When the aqueous oxidation of the Ge-Ge bond of GeH2-Ge on an edge of a ten-atom cage cut from germanium and capped with H, as on a (100) face (a cluster model of germanium) by H2O2 (one-step oxidation pathway at c_etchant = 1 M, model with 3 additional explicit H₂O) is calculated with ωB97M-V/C-PCM//B3LYP-D4 (remark: this method missed its lab check; the change with temperature is unreliable; B3LYP-D4 and ωB97M-V disagree, so the saddle may be misplaced; probably too high, as this functional overestimates saddles with a long O-O bond; ωB97M-V's barriers for Ge and SiGe are far above those from measured etch rates), the log10 of the Eyring rate per bond in s⁻¹ (80 °C, 1 mol/L of etchant) is -15.3.
We ran ωB97M-V/C-PCM//B3LYP-D4 on the aqueous cleavage of the Si-O bond of Si(OH)3-OAs(OH)2 (a cluster model of arsenic-doped oxide) by H2PO4⁻ (3 further explicit waters, etchant at 1 mol/L, associative path) (remark: this method missed its lab check; the change with temperature is unreliable) and found that its log10 of the Eyring rate per bond in s⁻¹ (80 °C, 1 mol/L of etchant) is 4.0 and its log10 of the Eyring rate per bond in s⁻¹ (160 °C, 1 mol/L of etchant) is 3.7.
When H2O2-mediated Y–O bond scission in the Y2O3 model cluster YF2(H2O)-OY(OH)2(H2O) in water without cleavage of the etchant's O–O bond (plus 3 explicit H2O, etchant conc. 1 M, route beginning with attachment of the incoming group to the metal) is calculated with r²SCAN-D4/SMD//B3LYP-D4 (remark: this method missed its lab check; the metal has fewer neighbors than in many solids, so may react far more easily than its film; the metal may hold too few waters; ωB97M-V's barriers on metals are below measured ones; forms with a further bridge, which can be much lower, were left out), the log10 of the Eyring rate per bond in s⁻¹ (25 °C, 1 mol/L of etchant) is 6.4.
We ran ωB97M-V/C-PCM//B3LYP-D4 on the aqueous cleavage of the Si-F bond of Si(OH)3-F by water (6 further explicit waters, in pure water, associative path) (remark: this method missed its lab check; the change with temperature is unreliable) and found that its log10 of the Eyring rate per bond in s⁻¹ (80 °C, in pure water) is 0.4 and its log10 of the Eyring rate per bond in s⁻¹ (160 °C, in pure water) is 0.7.
We ran PBE0-D3(BJ)/SMD//B3LYP-D4 on the breaking of the Si-O bond in a cluster model of SiO2, Si(OH)F2-OSiH3, on reaction with H3PO4 in the aqueous phase (associative attack at 1 molar etchant, with 6 more water molecules included explicitly) (remark: this method missed its lab check; the change with temperature is unreliable) and found that its log10 of the Eyring rate per bond in s⁻¹ (80 °C, 1 mol/L of etchant) is 3.4 and its log10 of the Eyring rate per bond in s⁻¹ (160 °C, 1 mol/L of etchant) is 3.1.
When the breaking of the Ga-P bond in a cluster model of GaP, Ga(OH)2(H2O)-PH2, on reaction with H3PO4 in the aqueous phase (1 further explicit water, [etchant] = 1 M, path with the metal binding the incoming group first) is calculated with ωB97M-V/C-PCM//B3LYP-D4 (remark: this method missed its lab check; the change with temperature is unreliable; the metal has fewer neighbors than in many solids, so may react far more easily than its film; the metal may hold too few waters; ωB97M-V's barriers on metals are below measured ones), the log10 of the Eyring rate per bond in s⁻¹ (80 °C, 1 mol/L of etchant) is 4.1 and the log10 of the Eyring rate per bond in s⁻¹ (160 °C, 1 mol/L of etchant) is 5.8.
When the SiF3–AsH2 cluster model of As-doped silicon with its Si–As bond cleaved by HF2⁻ in aqueous solution (associative attack at 1 molar etchant, with 3 more water molecules included explicitly) is calculated with LC-ωPBE-D3(BJ)/SMD//B3LYP-D4 (remark: this method missed its lab check; the change with temperature is unreliable; rough, as its top isn't a saddle), the log10 of the Eyring rate per bond in s⁻¹ (80 °C, 1 mol/L of etchant) is 6.4.
We ran DLPNO-CCSD(T)/CBS//B3LYP-D4 plus ωB97M-V/SMD solvation on the aqueous cleavage of the Si-H bond of Si(SiH3)(OH)2-H (a cluster model of silicon) by water (helped by NH3) (3 further explicit waters, etchant at 1 mol/L, associative path) (remark: this method missed its lab check; the change with temperature is unreliable) and found that its log10 of the Eyring rate per bond in s⁻¹ (80 °C, 1 mol/L of etchant) is -0.8.
We ran LC-ωPBE-D3(BJ)/SMD//B3LYP-D4 on HCl-induced Ge–Cl bond rupture in Ge(OH)3-Cl in aqueous media (microsolvated by 3 additional H2O, c(preassociated etchant) = 1 mol/L, associative path) (remark: this method missed its lab check; the change with temperature is unreliable) and found that its log10 of the Eyring rate per bond in s⁻¹ (80 °C, 1 mol/L of preassociated etchant) is 6.9.
When the breaking of the Si–C bond in Si(OH)3-CH2SiH3 (model cluster for SiC or SiCO) by aqueous HF (6 more waters included explicitly, 1 mol dm⁻³ etchant, proceeds dissociatively) is calculated with LC-ωPBE-D3(BJ)/SMD//B3LYP-D4 (remark: this method missed its lab check; the change with temperature is unreliable), the log10 of the Eyring rate per bond in s⁻¹ (80 °C, 1 mol/L of etchant) is -13.3.
We ran r²SCAN-D4/SMD//B3LYP-D4 on the aqueous cleavage of the Si-O bond of Si(OH)3-OH by water (helped by ethylenediamine) (associative attack at 1 molar etchant, with 3 more water molecules included explicitly) (remark: this method missed its lab check; the change with temperature is unreliable) and found that its log10 of the Eyring rate per bond in s⁻¹ (80 °C, 1 mol/L of etchant) is 5.1.
When the aqueous-phase hydrolysis of the Ge-Si linkage by H3O⁺ in the Ge(SiH3)2(OH)-SiH3 cluster representing SiGe (explicit solvation by 3 extra waters, 1 molar etchant, direct channel, not via an adduct) is calculated with r²SCAN-D4/SMD//B3LYP-D4 (remark: this method missed its lab check; the change with temperature is unreliable; probably too high, as the hydronium must stay beside the bond; ωB97M-V's barriers for Ge and SiGe are far above those from measured etch rates), the log10 of the Eyring rate per bond in s⁻¹ (80 °C, 1 mol/L of etchant) is -14.5 and the log10 of the Eyring rate per bond in s⁻¹ (160 °C, 1 mol/L of etchant) is -11.2.
When the aqueous cleavage of the Si-H bond of SiH2(NH2)-H (a cluster model of hydrogen-rich nitride or polysilazane) by HF (3 further explicit waters, etchant at 1 mol/L, associative path) is calculated with DLPNO-CCSD(T)/CBS//B3LYP-D4 plus ωB97M-V/SMD solvation (remark: this method missed its lab check; the change with temperature is unreliable; probably overstates the barrier, as another protonated group would leave first), the log10 of the Eyring rate per bond in s⁻¹ (80 °C, 1 mol/L of etchant) is -4.4.
When H3PO4-assisted hydrolysis of the Ge–Ge bond in the germanium cluster model GeH(GeH3)2-GeH3 in aqueous solution (explicit solvation by 3 extra waters, 1 molar etchant, direct channel, not via an adduct) is calculated with ωB97M-V/C-PCM//B3LYP-D4 (remark: this method missed its lab check; the change with temperature is unreliable; rough, as its top isn't a saddle; ωB97M-V's barriers for Ge and SiGe are far above those from measured etch rates), the log10 of the Eyring rate per bond in s⁻¹ (80 °C, 1 mol/L of etchant) is -19.3 and the log10 of the Eyring rate per bond in s⁻¹ (160 °C, 1 mol/L of etchant) is -15.0.
When the aqueous cleavage of the Si-O bond of Si(OH)2-O in the ring Si(OH)2O(SiH2O)3 (a cluster model of SiO2) by HF with HCl (microsolvated by 3 additional H2O, c(preassociated etchant) = 1 mol/L, associative path) is calculated with r²SCAN-D4/SMD//B3LYP-D4 (remark: this method missed its lab check; the change with temperature is unreliable), the log10 of the Eyring rate per bond in s⁻¹ (80 °C, 1 mol/L of preassociated etchant) is 3.4.
When the aqueous oxidation of the Si-H bond of Si(SiH3)3-H (a cluster model of silicon) by HO2⁻ (2 further explicit waters, etchant at 1 mol/L, multistep oxidation) is calculated with LC-ωPBE-D3(BJ)/SMD//B3LYP-D4 (remark: this method missed its lab check; the change with temperature is unreliable), the log10 of the Eyring rate per bond in s⁻¹ (80 °C, 1 mol/L of etchant) is -7.4.